V11FeB8 (space group P2/m) was studied in DFT (r2SCAN), where its energy of formation equals -0.77 eV/atom. Within r²SCAN+rVV10, monoclinic C6H10Cl2Cu2N2O2 (space group C2/c) is found to have an energy of formation of -0.35 eV/atom.